We ran r²SCAN on r²SCAN+rVV10 geometries on a free-standing slab model of the anatase (I41/amd) TiO2 (101) surface containing 6 cation layers (unpassivated slab, 2×1 in-plane supercell, 2 Nd in place of Ti and 1 missing O per 39 Å², dopants in the second cation plane) (remark: the same calculation in r2SCAN+rVV10 missed its lab check; includes a move of the O vacancy to the surface) and found that its segregation energy from the film's middle (negative if favorable) is -0.096 eV per Nd.